When the gas-phase dissociative electron attachment e⁻ + GaMe2(SMe) → GaMe2 + SMe⁻ is calculated with r²SCAN-D4//ωB97X-D3(BJ) (remark: not checked against measurements), the thermochemical reaction threshold ΔE(0 K) is 1.78 eV.
When a suspended (110)-oriented film, 0.68 nm in thickness, of Ir [Fm-3m, no. 225] (5-atomic-layer slab, ordered N adsorption on the top side at a coverage of 9.5 × 10¹⁴ atoms/cm²) is calculated with r2SCAN (remark: this method missed its lab check on elements' work functions; the adsorbed layer is unstable against desorbing as molecules), the average work function of the top and bottom surfaces is 5.07 eV.
We ran HSE06 on r²SCAN+rVV10 geometries on wurtzite GaN doped with 8.33% Lu on the cation sites ((0001) film under +2% biaxial strain, one quasirandom Ga44Lu4N48 supercell, lowest of the unconstrained polarization-reversal paths found, 48 f.u. reversed) and found that its calculated band gap (at the transition state) is 2.79 eV.
When the etch step (*O)3SnF + HF(g) + H2O(g) → (*O)2SnF2···*OH + H2O(g) (HF adding across the Sn-O back bond, with H2O as the proton's relay; Sn in place of the reacting Si atom) on α-cristobalite SiO2(101) at a single-silanol coverage of 4.9 groups/nm² (cell area 1.63 nm²) is calculated with HSE06-D3(BJ)//r²SCAN+rVV10 with a CCSD(T) cluster correction (remark: r2SCAN+rVV10 missed its lab check on barriers; no saddle was found; the barrier from the intact adsorbed state is unknown), the overall reaction barrier, taken as the greatest climb from any state to a later one on the energy profile including desorption is 0.70 eV.
When atomic fluorine adsorbed as a layer on Ru(0001) (supercell area of 1.02 nm²) is calculated with rev-vdW-DF2, the Φ(θ = 1.0 nm⁻²) is 5.42 eV, the mean Bader charge per adsorbate at 1.0 per nm² is -0.64 e, the Φ(θ = 3.9 nm⁻²) is 5.86 eV, the mean Bader charge per adsorbate at 3.9 per nm² is -0.63 e, the Φ(θ = 5.9 nm⁻²) is 6.26 eV and the mean Bader charge per adsorbate at 5.9 per nm² is -0.62 e.
When the gas-phase dissociation SiMe2(NHMe) → SiMe2 + NHMe is calculated with B2GP-PLYP-D3(BJ)//ωB97X-D3(BJ) (remark: not checked against measurements), the BDE(0 K) is 3.21 eV.
We ran RPBE-D3//r²SCAN+rVV10 on SiMe3Cl adsorbed on bare wurtzite ZnO(10-10) (coverage 0.75 per nm², reacted: split into SiC3H9 (on O) and Cl (on Zn), 1 Si-Cl bond opened) (remark: not checked against measurements; other products may be lower) and found that its energy of reactive adsorption from the gas phase, negative for exothermic adsorption is -2.24 eV.
When the gas-phase reaction GaH2Et → GaH + C2H6 is calculated with PBE0-D3(BJ), the magnitude of the imaginary frequency at the transition state is 854 cm-1, the TS Ga-H bond distance (cleaving bond) is 1.557 angstrom, the TS Ga-C bond distance (cleaving bond) is 2.382 angstrom and the C-H distance of the forming bond at the TS is 1.932 angstrom.
We ran PBEsol on polar orthorhombic (Pca21) Hf0.5Zr0.5O2 with Ca on 6.25% of the cation sites and compensating vacancies on 3.12% of the O sites ((111) film at +2% biaxial strain, one quasi-random Hf15Zr15Ca2O62 cell, single domain, axis 1 the long one and 3 along the polarization as counted from fluorite) (remark: not checked against measurements) and found that its stiffness coefficient C44 is 67 GPa, its stiffness coefficient C55 is 51 GPa and its stiffness coefficient C66 is 80 GPa.
We ran r2SCAN on Tc on Si's site in β-Si3N4 [P63/m] (in its lowest form at each charge) (remark: the supercell may bias an open shell's anisotropy; not checked against measurements) and found that its lowest principal value of the force dipole tensor at defect charge q = 0 (positive when it dilates the crystal) is 6.1 eV, its second-largest principal component of the elastic dipole tensor for charge state 0 (positive if the defect expands the lattice) is 14.1 eV and its largest principal value of the elastic dipole tensor in charge state 0 (positive for lattice expansion) is 17.2 eV.
When a single Rh adatom on clean tetragonal W2N(001) (β-Mo2N structure) (allowing chemical reaction with the surface) is calculated with PBEsol (remark: the same calculation in r2SCAN+rVV10 missed its lab check; it reacts with the surface, and a lower structure may well be missing; the surface is metastable, as it has a lower form), the −E_ads, relative to the free atom (positive for stable adsorption) is 6.79 eV.
When the electron-impact fragmentation of IrBr(CO)3 gas into the anion IrBr(CO)2⁻ and the cation CO⁺ is calculated with CCSD(T)//ωB97X-D3(BJ) (remark: not checked against measurements), the thermochemical reaction threshold ΔE(0 K) is 13.30 eV.